DFT results

optB88-vdW on rev-vdW-DF2 geometries run on adsorbate-free Co(0001) surface, ordered monolayer of the carboxylic acid C19H38O2 (R-COOH → RCOO* + ½ H2, R = octadecyl), surface density 4.76 molecules per nm², 1 in each cell (remark: not checked against measurements; uncertain by about 0.2 μB) finished: adsorption-induced change in the spin magnetic moment of the ferromagnetic slab = -0.1 μB per molecule
BEEF-vdW on rev-vdW-DF2 geometries run on adsorbate-free Ni(111) surface, ordered monolayer of the amine C10H6F17N (R-NH2 → RNH2*, R = 1H,1H,2H,2H-perfluorodecyl), surface density 2.4 molecules per nm², 1 in each cell (remark: not checked against measurements; uncertain by about 0.2 μB) finished: adsorption-induced change in the spin magnetic moment of the ferromagnetic slab = -0.2 μB per molecule